DFT results

At the PET-OMat-S (machine-learned potential) level, Zn substituting for Ni (next to 9 Ni and 3 Sn) in Ni5Sn (R32) (1 in 20) shows an energy of substitution of -0.15 eV. According to v2-sregTM, the point defect Rh_Ir in Ir3Nb (Pm-3m) (on 1 of 24 sublattice sites) has a DOS near EF (about ±0.4 eV) of 0.426 states/eV per atom. According to hybrid DFT (HSE06), a (100)-oriented film of AgCuW (approximately 11 Å thick, with Au on the outermost Ag sites) has a work function Φ of 4.56 eV. At the rVV10 level, a two-dimensional crystal of HfS9SeSn4 (Cm) (number of layers: 1) shows a formation energy of -0.59 eV/atom.